## NH₂/NH-terminated amorphous Si₃N₄ (4.3 NH₂/nm², 4.3 NH/nm²), reaction N-H* + MoO2Cl2 → N-MoO2Cl* + HCl at a full inhibitor layer of benzotriazole (bound by benzotriazole + NH2* → C6H4N3* + NH3; 3.4 per nm²), less one molecule per cell,, 1.16 nm² cell, gas at 10 Pa
transition-state theory on HSE06-D3(BJ)//r2SCAN+rVV10 results
remark: not checked against measurements; its edge-sharing tetrahedra may be unusually reactive; one patch of a glass that a learned potential made; the slab has a lower form; with estimated vibrations
log k (base 10, k in s⁻¹) for the surface reaction from the adsorbed state at 400 °C: 1.8

## a-SiO₂ with a surface OH coverage of 4.1 per nm², reaction O-[C3H9Si]* + MoO2Cl2 → O-MoOCl2(O[C3H9Si])* at a full inhibitor layer of (diethylamino)trimethylsilane (bound by SiMe3(NEt2) + H* → SiC3H9* + C4H11N; 2.8 per nm²), 1.45 nm² cell, gas at 10 Pa
transition-state theory on ωB97M-V//r2SCAN+rVV10 results
remark: not checked against measurements; one patch of a glass that a learned potential made; the slab has a lower form; with estimated vibrations
log k (base 10, k in s⁻¹) for the surface reaction from the adsorbed state at 400 °C: 0.9

## a-HfO₂ with a surface OH coverage of 6.7 per nm², reaction O-H* + HfCp2Cl2 → O-Hf(C5H5)2Cl* + HCl (HfCp2Cl2 = dichlorobis(cyclopentadienyl)hafnium) at a full inhibitor layer of acetylacetone (enol) (bound by Hacac + OH* → C5H7O2* + H2O; 3.3 per nm²), less one molecule per cell,, 1.19 nm² cell, gas at 10 Pa
transition-state theory on optB88-vdW//r2SCAN+rVV10 results
remark: not checked against measurements; a higher saddle may lie on the way; from a constrained structure, not a true saddle; one patch of a glass that a learned potential made; the true top may be higher; with estimated vibrations
log k (base 10, k in s⁻¹) for the surface reaction from the adsorbed state at 250 °C: -15.9

## a-Al₂O₃ with a surface OH coverage of 7.2 per nm², reaction O-[C4H12NSi]* + AlMe3 → O-AlMe2* + [C4H12NSi]Me (AlMe3 = trimethylaluminium) at a full inhibitor layer of bis(dimethylamino)dimethylsilane (bound by SiMe2(NMe2)2 + H* → SiC4H12N* + C2H7N; 1.8 per nm²), less one molecule per cell,, 1.11 nm² cell, gas at 10 Pa
transition-state theory on rev-vdW-DF2//r2SCAN+rVV10 results
remark: not checked against measurements; from a constrained structure, not a true saddle; one patch of a glass that a learned potential made; other bonds change too; the slab has a lower form; with estimated vibrations
log k (base 10, k in s⁻¹) for the surface reaction from the adsorbed state at 250 °C: 0.1